cubic Bi12HfO20 (space group I23, cubic), +3.6% biaxial strain parallel to (001); HSE06; calculated direct band gap: 3.802 eV
SrHOCl (space group P63mc), +1.5% biaxial strain in the (11-20) plane; sX-LDA; calculated direct band gap: 5.899 eV
tetragonal Gd2MoO2 (space group I4/mmm, tetragonal), [001] axis strained uniaxially by +2%; PBEsol; a-axis lattice constant: 3.865 Å; c-axis lattice parameter: 12.84 Å; density: 7.663 g/cc; mean distance to the closest neighbouring atom: 2.483 Å; shortest bond length from O to its first coordination sphere: 2.248 Å; longest O bond length in the first coordination shell: 2.248 Å
orthorhombic Hf2TiN (space group Cmmm, orthorhombic), lattice fixed to that of Hf2ZrN; HSE06; density of states within about 0.2 eV of the Fermi energy: 0.398 states/eV per atom; mean Fermi speed: 4.263 10⁵ m/s
triclinic TaMo4Se10 (space group P1, triclinic), pressurized to 3 GPa; r2SCAN+D3(BJ); longest Ta bond length in the first coordination shell: 2.556 Å; (V − V0)/V0: -5.371 %
NbV5 (space group Cmmm); r²SCAN; density of states within about 0.2 eV of the Fermi energy: 1.607 states/eV per atom
hexagonal tungsten(IV) selenide (space group P-6m2, hexagonal), -1.5% biaxial strain parallel to (0001); r2SCAN+D3(BJ); electron effective mass: 0.48 m₀
tetragonal BaZnGa2In (space group I-4m2, tetragonal); PET-MAD-S 1.6 (machine-learned potential); softest optical mode frequency at q = 0 (negative if unstable): 48.94 cm⁻¹
tetragonal Ta8Ru3Zn (space group P4/mmm, tetragonal); r²SCAN (remark: without LO-TO splitting); highest Γ-point phonon frequency: 215 cm⁻¹
Ti2S3Te (space group P3m1); HSE12s; calculated bandgap: 0.0 eV
Sc3Sb2Te (space group C2/c); r²SCAN; formation enthalpy: -1.2 eV per atom
tetragonal YFe2GeP (space group I4mm, tetragonal), [110] axis strained uniaxially by +2.4%; PBEsol; atomic volume: 15 Å^3/atom
monoclinic CdTiSi2O7 (space group C2, monoclinic), lattice fixed to that of CdZrSi2O7; M08-SO; calculated bandgap: 7.7 eV
monoclinic BaMg2AsBi (space group Cm, monoclinic), ordered Cm structure with 61% unlike-atom pairs; HSE12 (remark: doubtful: it includes the strain energy of another functional's geometry); energy relative to the Cm ordering with 50% unlike pairs: -9.460 meV per atom
PdPbS (space group Pca21); LAK; density of states within about 0.4 eV of the Fermi energy: 0.239 states/eV per atom
orthorhombic stannous oxide (space group Pmn21, orthorhombic), under +4.5% shear between [100] and [001]; HSE06+D3(BJ); calculated bandgap: 2.1 eV [expt.: unstrained SnO (P4/nmm): band gap 0.7 eV (indirect, approximate)]